At the LAK on r2SCAN geometries level, a Ga atom (bonded to 4 O; 2.77 Å from the defect) at interstitial H (charge +1; as a hydroxyl; nearest metals Ga at 2.4 Å, Ga at 2.5 Å, Ga at 2.8 Å, Ga at 2.8 Å and In at 3.2 Å) in amorphous In-Ga-Zn oxide (In:Ga:Zn = 2:3:1) (remark: such values missed their lab check; a learned potential made the glass) shows a nuclear quadrupole coupling constant C_Q of ⁷¹Ga of 10.2 MHz.